DFT results

DFT (r2SCAN) predicts that an H atom (neighbours Ga at 1.64 Å (which has 4 O), Ga at 2.13 Å (4 O); nearest O at 2.48 and 2.55 Å) at an O vacancy holding one H (charge -1; as H on metal; the missing O was bonded to 3 Ga; nearest metals Ga at 2.0 Å, Ga at 2.0 Å, Ga at 2.6 Å, Ga at 2.7 Å and Ga at 3.0 Å) in amorphous Ga2O3 (remark: such values missed their lab check, which had only other elements; a learned potential made the glass; metals trap two of the electrons) has a quadrupole coupling C_Q of ²H of 0.066 MHz and a field-gradient asymmetry η of 0.05.